At the DFT-PBEsol level, Ni in the Σ = 5 (310) symmetric tilt boundary of fcc Rh, tilt axis [001] (1.09 at/nm² of solute) (remark: the same calculation in r2SCAN missed its lab check) shows a min. E_seg, E(most stable segregation site) − E(most stable site in bulk Rh) of -0.22 eV.